An aluminum-for-indium substitution in Sc$_2$InN$_3$ [Pmmm] (1 out of 4) was studied in r²SCAN+rVV10, where its substitution energy equals -2.46 eV.

Within PBEsol+DMFT, V$_3$Se$_2$S$_2$ [Cm] is found to have a maximum long-time d-shell magnetic moment in the paramagnetic phase of 2.283 μ_B and a largest instantaneous d-shell magnetic moment of 2.643 μ_B.

A neutral lanthanum monovacancy (14-fold site) in La$_9$Co$_2$Sn$_3$ [P-3m1] (28-atom supercell) was studied in LDA, where its N(E) within ~0.4 eV of E$_F$ equals 0.871 states/eV per atom.

A molybdenum-for-titanium substitution in Ti$_2$Co$_3$Ni [R-3m] (1 out of 8) was studied in HSE12 (remark: doubtful: the cells may be in different spin or electronic states, so their differences needn't come from the stated change), where its N(E) within ~0.4 eV of E$_F$ equals 0.367 states/eV per atom.

a TiTa$_2$NbC$_4$(110) slab [P4/mmm] (film 8.8 angstroms in thickness) was studied in r²SCAN, where its electron work function equals 3.53 eV.

A neutral copper monovacancy (site 2 of 3) in Cu$_3$Zn [C2/m] (32-atom supercell) was studied in r²SCAN, where its average outward displacement of the defect's nearest neighbors equals -0.026 Å and its maximum host-atom displacement equals 0.064 Å.

BaSnS$_3$ [Pnma] was studied in r²SCAN, where its theoretical band-gap energy equals 1.15 eV.

Within PBEsol, Nb$_4$AlSiC$_2$ [P-6m2] is found to have a N(E) within ~0.2 eV of E$_F$ of 0.331 states/eV per atom, a shear modulus (VRH average) of 113.2 GPa, an isotropic Young's modulus in the Voigt–Reuss–Hill (VRH) scheme of 285.4 GPa, a second-order elastic constant C$_{11}$ of 311.6 GPa, a second-order elastic constant C$_{12}$ of 118.8 GPa and a second-order elastic constant C$_{13}$ of 155.2 GPa.

A neutral native palladium interstitial in PdAu$_7$ [Fm-3m] (32-atom supercell) was studied in TM, where its N(E) within ~0.4 eV of E$_F$ equals 0.317 states/eV per atom.

A 2D sheet of GaAlS$_3$ [Cmc2$_1$] (1 layer thick) was studied in TASK, where its ionisation energy equals 7.14 eV.

Within HSE06, an Y$_5$SnSe$_4$(100) slab [I4/m] (film 13.7 angstroms in thickness) (remark: doubtful: it includes the strain energy of another functional's geometry) is found to have a surface energy γ of 0.76 J/m².

a Ti$_4$In$_2$C(001) slab [I4$_1$/amd] (film 6.4 angstroms in thickness) was studied in LDA, where its electron work function equals 4.08 eV.